Calculated properties

A defect pair of La incorporated on the Hf sublattice and Si incorporated on the Hf sublattice in monoclinic ordered Hf0.5Zr0.5O2 (Pc) (ordered alloy) was studied in HSE06 (remark: La_Hf–Si_Hf(-1) can rearrange into a lower defect), where its pair binding energy (Fermi level in the middle of the gap, energy cost of separating the pair) equals 0.58 eV.

Within r2SCAN with HSE06 band edges, a missing La atom in orthorhombic lanthanum scandate (Pnma) is found to have a number of unpaired electrons (q = +3) of 0.00, a number of unpaired electrons (q = +2) of 1, a number of unpaired electrons (q = +1) of 0.00, a number of unpaired electrons (q = -2) of 1 and a number of unpaired electrons (q = -3) of 0.00.

trigonal Nb2CTeSe (P3m1) was studied in r2SCAN+rVV10, where its enthalpy of formation equals -0.78 eV/atom.

A neutral missing H atom in triclinic C14H13N5OZn (P-1) (H-rich chemical potentials, position 2i, (x, y, z) = (0.19, 0.44, 0.0)) was studied in r2SCAN+rVV10, where its formation energy before geometry optimization equals 2.02 eV and its change in total magnetization equals 1 Bohr magnetons.

A neutral missing Rh atom in orthorhombic RhNb (Pmma) (2f site (0.25, 0.5, 0.53), under Rh-rich conditions) was studied in r2SCAN, where its formation energy E_f equals 2.91 eV.

Within r2SCAN, the (101) surface of TbRh2Si2 (I4/mmm) (ending in Rh over Si and, on the other side, ending in Tb over Rh) is found to have an average surface energy of the two slab faces of 2.09 J m⁻² and an azimuthally averaged mean surface stress (tensile > 0) of 1.0 N/m.

orthorhombic Ba2Ge2Te5(010) (Pna21) (Te-terminated, with Ge, Te, Ba, Ba and Te beneath, from the bulk band edges) was studied in HSE06, where its electron affinity equals 3.68 eV.

Within r2SCAN, orthorhombic ordered Hg0.5Zn0.5S(100) (Pmc21) (ZnS-terminated, with HgS beneath, from the bulk band edges) is found to have an electron affinity of 5.01 eV.

Si incorporated on the vanadium sublattice in alpha-magnesium pyrovanadate (Wyckoff 4e, x = 0.19, y = 0.02, z = 0.81) was studied in r2SCAN with HSE06 band edges (remark: further charges may be stable), where its spectral width of the emission at T = 300 K (e⁻ capture, initial q = 0) equals 0.69 eV.

double perovskite OsCuSr2O6(101) (O-terminated, with Sr beneath) was studied in r2SCAN, where its electron work function equals 3.84 eV.

Within r2SCAN, orthorhombic Zn2PtSc(021) (Pmmn) (PtZn-terminated, with ScZn beneath) is found to have an outward relaxation of surface Zn atoms relative to the slab center of 0.02 Å and an outward relaxation of surface Pt atoms relative to the slab center of -0.14 Å.

O vacancy in SrZrO3 (Pnma) (site 4c at 0.48 0.25 0.57) was studied in r2SCAN with HSE06 band edges (remark: further charges may be stable), where its FWHM at 300 K of the luminescence from hole capture by a centre of charge +1 equals 0.64 eV.

Within r2SCAN, rhombohedral Ru3Zr2Sb2(01-15) (R3m) (Sb-terminated, with Ru beneath, from the bulk band edges) is found to have an ionization energy of 4.08 eV.

orthorhombic Sc3Se4(010) (Cmmm) (terminated by a half layer of ScSe2, with Sc2Se2 beneath) was studied in r2SCAN, where its outward relaxation of surface Sc atoms relative to the slab center equals -0.15 Å and its outward relaxation of surface Se atoms relative to the slab center equals 0.01 Å.

Within r2SCAN+rVV10, rhombohedral MgCa4Te5(0001) (R-3m) (terminated by a half layer of Mg, with Te beneath) is found to have an occupied surface-state energy referenced to the valence band top of 0.17 eV and a scalar surface stress ½ Tr f (positive if tensile) of -1.1 N/m.

A La-on-Rb antisite in monoclinic rubidium lanthanum tungstate (C2/m) was studied in r2SCAN with HSE06 band edges (remark: further charges may be stable), where its number of unpaired electrons (q = +2) equals 0.00, its number of unpaired electrons (q = +1) equals 1 and its number of unpaired electrons (q = -1) equals 1.

Within r2SCAN+rVV10 with HSE06 band edges, a missing Tl atom in rhombohedral thallium bismuth sulfide (R-3m) (at the defect's most favorable μ limit) is found to have a ΔE_f(q = +1) with the Fermi energy at the VBM of 1.30 eV, a ΔE_f(q = 0) with the Fermi energy at the VBM of 0.53 eV and a ΔE_f(q = -1) with the Fermi energy at the VBM of 0.53 eV.

Within r2SCAN+rVV10, orthorhombic AgSbO7Se2(110) (Cmcm) (O-terminated, with a half layer of Ag, Se and 3 O beneath) is found to have an E_surf of 0.52 J m⁻².

Within r2SCAN+U, a random alloy of ZnV1.5Cr0.5O4 (I41/a) is found to have a mean atomic volume of 10.6 Å³ per atom.

Within r2SCAN, orthorhombic Ta2Ge(001) (Pnma) (Ta-terminated, with Ge beneath) is found to have an E_surf of 2.29 J m⁻².

Within HSE06, Zr2SeS3 (C2/m) is found to have a calculated E_g (1L) of 1.66 eV.

Within r2SCAN, the (001) surface of SrHo2S4 (Pnma) (ending in S over S and Sr, from the bulk band edges) (remark: 4f levels left out) is found to have an electron affinity of 3.84 eV.

A neutral missing Ir atom in α-Sn4Ir (in the iridium-rich limit) was studied in r2SCAN, where its formation energy before geometry optimization equals 2.67 eV and its change in total magnetization equals 0.0 Bohr magnetons.

Ga on As's site next to N on As's site in zinc-blende GaAs (F-43m) was studied in HSE06, where its pair binding energy (Ga_As• + N_As× → (Ga_As–N_As)•, energy cost of separating the pair) equals 0.27 eV, its pair binding energy (Ga_As× + N_As× → (Ga_As–N_As)×, energy cost of separating the pair) equals 0.31 eV, its pair binding energy (Ga_As′ + N_As× → (Ga_As–N_As)′, energy cost of separating the pair) equals 0.24 eV and its pair binding energy (Ga_As′′ + N_As× → (Ga_As–N_As)′′, energy cost of separating the pair) equals 0.15 eV.